{"compound": "two-layer pseudowollastonite (CaSiO3)", "space_group": "#15", "method": "DFT (r2SCAN)", "electronic permittivity": 2.72, "lowest optical vibration at Γ [cm⁻¹]": 77, "highest vibration at Γ, with the longitudinal shift [cm⁻¹]": 1171}
{"compound": "Ta2Mn2SiP", "space_group": "#26", "system": "(121) slab", "method": "r²SCAN+rVV10", "surface energy [J/m²]": 2.50}
{"compound": "YCu2ScO4", "space_group": "#166", "method": "optB86b-vdW", "volume [Å³ per atom]": 14.1}
{"compound": "NaSrCaInO4", "space_group": "#13", "method": "DFT (r2SCAN)", "density [g/cm³]": 4.95, "cohesive energy [eV/atom]": 4.79}
{"compound": "MgAl2SnN4", "space_group": "#114", "method": "DFT (r2SCAN)", "magnetic moment [μB per atom]": 0.00}
{"compound": "Sr4Nd4Ga3AlO16", "space_group": "#1", "method": "DFT (r2SCAN)", "density-of-states mass of the electrons [mₑ]": 0.66, "density-of-states mass of the holes [mₑ]": 2.77, "mean hole mass in r2SCAN [mₑ]": 1.76, "electrons' least distance to the next band, among the states near their edge [eV]": 0.33, "electron mass in the lightest direction [mₑ]": 0.55, "electron mass in the heaviest direction [mₑ]": 0.91}
{"compound": "CsReO4", "space_group": "#60", "system": "(111) slab", "method": "r²SCAN+rVV10", "remark": "perhaps lowered by a distortion", "surface energy [J/m²]": 0.16}
{"compound": "Ba4Sm2Cu5NbO14", "space_group": "#127", "system": "(100) slab", "method": "DFT (r2SCAN)", "surface energy [J/m²]": 1.15}